At the HSE06 hybrid DFT level, K₇CaGd₂B₁₅O₃₀ in R32, rhombohedral shows a calculated direct gap E_g^dir of 6.02 eV. According to HSE06 hybrid DFT, TiSnS4 in C2/m has a calculated direct gap E_g^dir of 1.26 eV, a calculated band gap including spin-orbit coupling of 0.55 eV and a calculated lowest direct energy gap with spin–orbit effects of 1.25 eV. According to r2SCAN+rVV10, C₁₂H₂₁ClO₃Sn₂ in P1̄, triclinic has a calculated direct gap E_g^dir of 4.51 eV and a calculated band gap including spin-orbit coupling of 4.47 eV. At the HSE06 hybrid DFT level, Cs₄OBr₂ in I4/mmm, tetragonal shows a calculated direct gap E_g^dir of 1.76 eV and a calculated band gap including spin-orbit coupling of 1.75 eV.